Computed values

In4NPAs2 in R3m, [1-100] axis strained uniaxially by +2%; HSE06; D(E) averaged from about 0.2 eV below to about 0.2 eV above EF 0.048 states/eV per atom; strain energy per atom 1.967 meV atom⁻¹; applied uniaxial stress (σ > 0 for tension) 1.317 GPa
Mn4Zn3GaPb4 in Amm2; PBEsol (remark: not the ground state); D(E) averaged from about 0.4 eV below to about 0.4 eV above EF 0.580 states/eV per atom; DOS spin polarization near EF -24.57 %; Hill shear modulus 43.21 GPa; Young's modulus E in the Hill approximation 107.7 GPa; maximum atom-resolved spin moment 2.434 Bohr magnetons; Poisson's ratio (Hill) 0.246
In3BN2SbP in Cm; LDA; E_f 0.00 eV per atom
CaMgAu2Sn in I-4m2, in the unit cell of SrMgAu2Sn; WC; D(E) averaged from about 0.2 eV below to about 0.2 eV above EF 0.529 states/eV per atom
Cs2SeI4 in I4/mmm; TM; mean atomic volume 49.9 A^3/atom
ordered CdS0.375Se0.625 in R3m; PET-OMat-S+D3(BJ) (machine-learned potential); mean atomic volume 27.3 A^3/atom
Cu3Sc2InO6 in C2/m; r2SCAN; average nearest-neighbor distance around In (CN = 6) 2.184 angstrom; average nearest-neighbor distance around Sc (CN = 6) 2.129 angstrom
pyroxene-type BiGaO3, +2.4% [001] uniaxial strain, lateral dimensions fixed; HSE06; theoretical VBM–CBM gap 3.18 eV
Pb2AlTaO6 in Fm-3m; DD-RSH-CAM; theoretical VBM–CBM gap 4.16 eV
wurtzite MgSe, (10-10)-plane biaxial strain: -2.4%; PBEsol (remark: without LO-TO splitting); highest phonon wavenumber at q = 0 (without LO–TO splitting) 294 cm⁻¹
ScSbSe3 in P21/m, +2% [100] uniaxial strain, lateral dimensions fixed; HSE06+D3(BJ); theoretical VBM–CBM gap 1.03 eV
CuAl4Si in R-3m; PBEsol; lowest optical-branch frequency at the BZ center (negative for an imaginary mode) 100.6 cm⁻¹; ρph(300 K) in the ab plane 10.59 micro-ohm cm; phonon-limited resistivity along the c axis at 300 K 22.06 micro-ohm cm; electron-phonon coupling strength λ 0.477; conduction-electron mean free path at 300 K 9.548 nm
Ga2BN2P in Imm2, [001] axis strained uniaxially by +2%; r2SCAN (remark: without LO-TO splitting); highest phonon wavenumber at q = 0 (without LO–TO splitting) 805 cm⁻¹
Li4SrSb2 in R-3m; r2SCAN; hole eff. mass (directional harmonic avg.) 0.324 m_0
SnPb3STeSe2 in Pmm2; SOGGA11; E_f -0.43 eV per atom
NaAuBaTeSe in P2, [010] axis strained uniaxially by -0.8%; r2SCAN; cell parameter a 7.731 angstrom; b lattice parameter 5.139 angstrom; unit-cell parameter c 8.626 angstrom; mass density 5.679 g/cc; average distance from each atom to its closest neighbor 2.756 angstrom; shortest Na–neighbor distance in the first coordination shell 3.028 angstrom